According to spin-polarised G₀W₀@HSE06 (with r2SCAN+U's spin-orbit coupling added), CoV<sub>2</sub>O<sub>4</sub> in I4<sub>1</sub>/amd (start: HSE06) has a QP band gap E<sub>g</sub> (G0W0/HSE06, with SOC) of 2.93 eV, a conduction band edge spin splitting (HSE06+G0W0 with SOC) of 0.11 eV and a HSE06+G0W0+SOC energy of the lowest empty d level relative to the conduction band minimum of 0.00 eV.

According to spin-polarised G₀W₀@HSE06 (with r2SCAN+U's spin-orbit coupling added), LiCuO<sub>2</sub> in Fd-3m (start: HSE06) has a QP band gap E<sub>g</sub> (G0W0/HSE06, with SOC) of 2.66 eV, a conduction band edge spin splitting (HSE06+G0W0 with SOC) of 4.14 eV and a HSE06+G0W0+SOC energy of the lowest empty d level relative to the conduction band minimum of 0.00 eV.

At the spin-polarised G₀W₀@HSE06 (with r2SCAN+U's spin-orbit coupling added) level, MnZrO<sub>3</sub> in R3c (start: HSE06) shows a QP band gap E<sub>g</sub> (G0W0/HSE06, with SOC) of 5.36 eV, a conduction band edge spin splitting (HSE06+G0W0 with SOC) of 0.00 eV and a HSE06+G0W0+SOC energy of the lowest empty d level relative to the conduction band minimum of 0.22 eV.

According to spin-polarised G₀W₀@HSE06 (with r2SCAN+U's spin-orbit coupling added), NiN<sub>2</sub>O<sub>2</sub>F<sub>4</sub> in C2/m (start: HSE06) has a QP band gap E<sub>g</sub> (G0W0/HSE06, with SOC) of 3.74 eV and a HSE06+G0W0+SOC energy of the lowest empty d level relative to the conduction band minimum of 4.59 eV.

According to spin-polarised G₀W₀@HSE06 (with r2SCAN+U's spin-orbit coupling added), FeVO3 in R-3 (start: HSE06) has a QP band gap E<sub>g</sub> (G0W0/HSE06, with SOC) of 1.64 eV, a conduction band edge spin splitting (HSE06+G0W0 with SOC) of 1.91 eV and a HSE06+G0W0+SOC energy of the lowest empty d level relative to the conduction band minimum of 0.00 eV.

At the spin-polarised G₀W₀@HSE06 (with PBEsol+U's spin-orbit coupling added) level, Fe<sub>2</sub>ScVO<sub>6</sub> in R3 (start: HSE06) shows a QP band gap E<sub>g</sub> (G0W0/HSE06, with SOC) of 2.22 eV, a conduction band edge spin splitting (HSE06+G0W0 with SOC) of 1.89 eV and a HSE06+G0W0+SOC energy of the lowest empty d level relative to the conduction band minimum of 0.00 eV.